crystal	case	method	remark	core-level Ga 2p binding-energy shift (relative to its element's mean in the defect-free film) [eV]
a-InGaZnO4	Ga atom (neighbours O at 1.90, 1.91, 1.91 and 2.01 Å; H at 1.73 Å; nearest metal Zn at 3.05 Å; 1.73 Å from the defect) at an O vacancy holding one H (charge +1; as H on metal; the missing O was bonded to 3 In and 1 Ga; nearest metals Ga at 1.9 Å, In at 2.2 Å, In at 2.4 Å, In at 2.6 Å and Ga at 3.6 Å)	LAK ΔSCF on r²SCAN geometries	not checked against measurements; a learned potential made the glass; without the cell's charged background, about 0.2 eV higher per unit of positive charge	0.51